Calculations on an F atom (in F3Si; bonded to Si) of reacted SiF4 (split into F3Si (on Ta) and F (on Ta)) on bare Ta(110) slab (adsorption density 0.81 nm⁻²) with r²SCAN+rVV10 (remark: other products may be lower) yield a d(F–Si) of 1.58 Å and a z − z(top heavy atom of the adsorbate-free surface) of 3.7 Å.
Calculations on an As substitutional on Si next to a F substitutional on C in 4H-SiC (4H, q = 0, C1 defect symmetry) with HSE06 at r²SCAN's lattice yield a shortest F–Si bond length at the defect of 1.624 Å.